Calculated properties

CCSD(T)//ωB97X-D3(BJ) predicts that the gas-phase dissociative electron attachment e⁻ + GeH3(OSiMe3) → GeH3⁻ + OSiMe3 (remark: not checked against measurements) has a thermodynamic threshold energy at 0 K of 2.93 eV.
DFT (r2SCAN) predicts that a Zn atom (neighbours O at 1.88, 2.05, 2.07 and 2.41 Å; H at 1.80 Å; nearest metal In at 2.83 Å; 1.8 Å from the defect) at an O vacancy holding one H (charge -1; as H on metal; the missing O was bonded to 1 Ga and 2 Zn; nearest metals Zn at 1.6 Å, Ga at 1.6 Å, Zn at 2.6 Å, Zn at 2.7 Å and Zn at 3.4 Å) in amorphous mixed oxide of indium, gallium and zinc in the atomic proportions 2:1:1 (remark: such values missed their lab check; a learned potential made the glass; it may ionize in a larger cell; metals trap two of the electrons, and in HSE06 such forms are almost never as stable as charge +1) has a ⁶⁷Zn C_Q of 31.9 MHz and a quadrupolar asymmetry of 0.44.
PBEsol ΔSCF on r2SCAN+rVV10 geometries gives a surface O atom (bonded to H and Zn, and to Sn of the adsorbate; donating an H bond to O; 0.6 Å above the adsorbate-free surface's top heavy atom) beside the adsorbed product of the step O-H* + Sn(iPr)(NMe2)3 → O-Sn(iPr)(NMe2)2* + HNMe2 on hydroxylated wurtzite ZnO(0001) (5.6 bridging OH/nm²) (coverage 0.92 per nm²) (remark: its lab check passed, but had no case like this; the slab has an unscreened polarization field; the slab's own field lowers the top's lines by roughly 0.2 eV against the substrate's; the product may have lower forms) an O 1s binding energy (referenced to the vacuum level of the adsorbate-free surface, calibrated to one measured line) of 534.80 eV and an O 1s BE shift from the substrate signal of 1.28 eV.
harmonic transition-state theory on optB88-vdW//rev-vdW-DF2 gives the reaction MoF5* + H* → MoF4* + HF* on Si-terminated Mo5Si3(110) (remark: the same calculation in rev-vdW-DF2 missed its lab check on barriers; a much lower path may exist) a log10 of the forward reaction rate per site in s⁻¹ at unit coverages and 200 °C of -10.7, a log10 of the forward reaction rate per site in s⁻¹ at unit coverages and 300 °C of -6.5, a log10 of the forward reaction rate per site in s⁻¹ at unit coverages and 400 °C of -3.5 and a log10 of the reverse reaction rate per site in s⁻¹ at unit coverages and 300 °C of 3.3.
ωB97M-V//r2SCAN+rVV10 predicts that BF3 adsorbed at the bare (001) face of monoclinic HfO2 (coverage 0.95 per nm², reacted: split into BF2 (on Hf and O) and F (on Hf), 1 B-F bond opened) (remark: not checked against measurements; the surface is metastable, as it has a lower form; other products may be lower) has a reactive adsorption energy relative to the gas-phase molecule (negative = exothermic) of -4.41 eV.
LAK on r2SCAN geometries gives an O atom (bonded to 4 Ga; 2.62 Å from the defect) at an O vacancy holding two H (charge +2; as one H on metal and a hydroxyl; the missing O was bonded to 1 In, 2 Ga and 1 Zn; nearest metals Ga at 1.8 Å, Ga at 2.3 Å, In at 2.4 Å, Zn at 2.8 Å and Ga at 3.4 Å) in amorphous In-Ga-Zn oxide (In:Ga:Zn = 2:3:1) (remark: such values missed their lab check; a learned potential made the glass; the sign means little, as η is near 1) a ¹⁷O NMR quadrupolar coupling parameter C_Q of -3.45 MHz.
LAK with a full core hole on r2SCAN geometries predicts that the O atom (of those within 4 Å) whose 1s level changes most at an O vacancy (charge 0) in amorphous mixed oxide of indium, gallium and zinc in the atomic proportions 1:4:1 (remark: such values missed their lab check; a learned potential made the glass; some sites may ionize in a larger cell; some sites include a lasting rearrangement of the glass) has an O K-edge XAS onset shift versus the same atom in the defect-free cell, averaged over 8 sites with 3 Ga neighbours of -0.17 eV, an E_onset(defect) − E_onset(defect-free) for the O K edge of the same atom, averaged over the 8 sites bound to 1 In and 2 Ga of -0.19 eV, a ΔE_onset(O K-edge), defect minus pristine at the same atom, mean of 3 sites bonded to 1 In, 1 Ga and 1 Zn of -0.24 eV, an O K-edge absorption centroid shift relative to the same atom without the defect, averaged over 32 sites of -0.05 eV, an O K-edge absorption centroid shift relative to the same atom without the defect, minimum over 32 sites of -0.62 eV and an O K-edge XANES centroid shift vs. the same atom without the defect (max of 32 sites) of 0.36 eV.
r2SCAN+rVV10 predicts that a 3-atom Au cluster on TiN(111) terminated by a complete F layer at the positions of the next N layer (lowest flat-lying form) (remark: an idealized termination) has a d_min(Au-Au) in the cluster of 2.53 angstrom, a nearest-neighbor distance to a surface F atom of 2.97 angstrom, a net Bader charge of the cluster of -0.40 e, a cluster net spin magnetic moment from Hirshfeld analysis of 0.2 μB and a cluster adhesion energy referenced to the unrelaxed gas-phase cluster in its supported shape (positive means bound) of 1.04 eV.
hybrid DFT (HSE06) predicts that Sn on the Si site adjacent to a Si vacancy (SnSi–VSi) in alpha-quartz SiO2 (net spin 0 μB at charge -2 and 1 μB at charge -3) (remark: the same atoms are lower as another defect; a lower electronic state was found; it has rearranged away from the named sites; one charge is never the lowest (negative U); an unsure charge correction; one vibration describes it poorly; such barriers missed their lab check, and real ones can be far lower) has an Eb,n (classical, CC diagram, q = -2 before capture) of 1.62 eV.
RPBE//r2SCAN+rVV10 predicts that the etch step *Al + *OH + HCl(g) → *Al-Cl + H2O(g) (HCl turning OH into H2O; once the site has reacted with 1 HCl) on clean α-Al2O3(1-102) surface (1.22 nm² cell) (remark: not checked against measurements) has an adsorption energy E_ads before reaction (negative = exothermic) of -0.07 eV, a reaction energy from separated reactants to separated products of 0.81 eV and a reaction energy before product desorption (relative to isolated reactants) of -0.02 eV.
DFT (r2SCAN) predicts that an O atom (bonded to 3 Ga; 2.71 Å from the defect) at an O vacancy holding two H (charge 0; as two H on metals; the missing O was bonded to 2 Ga and 1 Zn; nearest metals Ga at 1.7 Å, Ga at 1.9 Å, Zn at 2.0 Å, Zn at 3.0 Å and Ga at 3.1 Å) in a-GaZnO (Ga:Zn = 2:1) (remark: such values missed their lab check; a learned potential made the glass) has a ¹⁷O NMR quadrupolar coupling parameter C_Q of 5.25 MHz and a quadrupolar asymmetry of 0.18.
DFT (r2SCAN) gives an O atom (bonded to 2 In and 2 Ga at 1.85 to 2.22 Å) in amorphous In-Ga-Zn oxide (In:Ga:Zn = 3:2:1) (defect-free, quenched sample 4) (remark: such values missed their lab check; a learned potential made the glass) a ¹⁷O NMR quadrupolar coupling parameter C_Q of 2.52 MHz and a quadrupolar asymmetry of 0.45.